DFT results

Within r2SCAN, MnPd9Bi2 [P4/mmm] is found to have an average atomic basin volume of manganese from Bader analysis of 11.3 Å³, an average atomic basin volume of palladium from Bader analysis of 16.6 Å³ and an average atomic basin volume of bismuth from Bader analysis of 18.4 Å³.
Within r2SCAN, Ta₂WRu [Fm3̄m] is found to have an average atomic basin volume of tantalum from Bader analysis of 13.8 Å³, an average atomic basin volume of tungsten from Bader analysis of 18.8 Å³ and an average atomic basin volume of ruthenium from Bader analysis of 18.4 Å³.
Au₂In₂Sn [Cmcm] was studied in r2SCAN, where its average atomic basin volume of gold from Bader analysis equals 26.5 Å³, its average atomic basin volume of indium from Bader analysis equals 21.7 Å³ and its average atomic basin volume of tin from Bader analysis equals 25.4 Å³.
Zr2Rh3Ge [P63/mmc] was studied in r2SCAN, where its average atomic basin volume of zirconium from Bader analysis equals 14.1 Å³, its average atomic basin volume of rhodium from Bader analysis equals 18.2 Å³ and its average atomic basin volume of germanium from Bader analysis equals 14.8 Å³.
Rb₂AcF₆ [Immm] was studied in r2SCAN, where its average atomic basin volume of rubidium from Bader analysis equals 25.4 Å³, its average atomic basin volume of actinium from Bader analysis equals 20.9 Å³ and its average atomic basin volume of fluorine from Bader analysis equals 17.0 Å³.
Within r2SCAN, Ca₃RhC₄ [C2/m] is found to have an average atomic basin volume of calcium from Bader analysis of 13.4 Å³, an average atomic basin volume of rhodium from Bader analysis of 23.6 Å³ and an average atomic basin volume of carbon from Bader analysis of 16.1 Å³.
Within r2SCAN, LaNiAs₂ [P4/nmm] is found to have an average atomic basin volume of lanthanum from Bader analysis of 21.6 Å³, an average atomic basin volume of nickel from Bader analysis of 12.7 Å³ and an average atomic basin volume of arsenic from Bader analysis of 23.8 Å³.
Cs₂Se₂ [Pbam] was studied in r2SCAN+rVV10, where its average atomic basin volume of cesium from Bader analysis equals 35.6 Å³ and its average atomic basin volume of selenium from Bader analysis equals 38.5 Å³.
NiGaS₂ [R3m] was studied in r2SCAN, where its average atomic basin volume of nickel from Bader analysis equals 12.9 Å³, its average atomic basin volume of gallium from Bader analysis equals 12.9 Å³ and its average atomic basin volume of sulfur from Bader analysis equals 22.3 Å³.
Within r2SCAN, Cu₂SnSe₂S [Cmc2₁] is found to have an average atomic basin volume of copper from Bader analysis of 14.9 Å³, an average atomic basin volume of tin from Bader analysis of 20.9 Å³, an average atomic basin volume of selenium from Bader analysis of 28.4 Å³ and an average atomic basin volume of sulfur from Bader analysis of 25.3 Å³.
Sc₅PdAl₄ [P4/mmm] was studied in r2SCAN, where its average atomic basin volume of scandium from Bader analysis equals 12.2 Å³, its average atomic basin volume of palladium from Bader analysis equals 26.0 Å³ and its average atomic basin volume of aluminum from Bader analysis equals 25.6 Å³.
Within r2SCAN, V₄W₄Mo₅ [C2/m] is found to have an average atomic basin volume of vanadium from Bader analysis of 11.2 Å³, an average atomic basin volume of tungsten from Bader analysis of 17.7 Å³ and an average atomic basin volume of molybdenum from Bader analysis of 15.8 Å³.